r²SCAN+rVV10 predicts that the etch step Br(g) → Br (on the site's own Ge), with none of the surface's bonds parted (the first reaction of Br• near the Ge-Ge dimer bond of (*Ge)2(*GeCl)GeCl) on Ge(100)-(2×1):Cl with one Cl on each dimer atom (surface area of 1.28 nm² per cell) (remark: not checked against measurements; without the halogen atom's spin-orbit coupling) has a ΔE_ads before reaction (negative if bound) of -0.25 eV.
ωB97M-V//r²SCAN+rVV10 gives the reaction O-Ni(C5H5)* + N2H4 → O-Ni(NHNH2)* + CpH (co-reactant's ligand exchange; following O-H* + NiCp2 → O-Ni(C5H5)* + CpH; the grafted Ni is bonded to one O of the surface) on α-cristobalite SiO2(101) surface with a single-silanol density of 4.9 nm⁻² (A = 1.63 nm² per surface cell) (remark: not checked against measurements) an adsorption energy of the reactant before it reacts (negative values mean binding) of -1.22 eV, a net reaction energy including product desorption, from separated reactants to separated products of 0.57 eV, a reaction energy ΔE, separated reactants → adsorbed products (before desorption) of 0.58 eV and an E_des of the gaseous product of -0.01 eV.
r²SCAN+rVV10 predicts that the etch step (*Si)(*SiH)2SiBr + HCl(g) → (*Si)(*SiH)SiBrCl + *SiH2 (HCl breaking the Si-Si chain bond) on (110)-oriented silicon in which every top surface atom carries one H atom (simulation cell of 1.25 nm²) (remark: not checked against measurements) has a ΔE_ads prior to reaction (< 0 when bound) of -0.20 eV and a product energy relative to the separated reactants of 1.05 eV.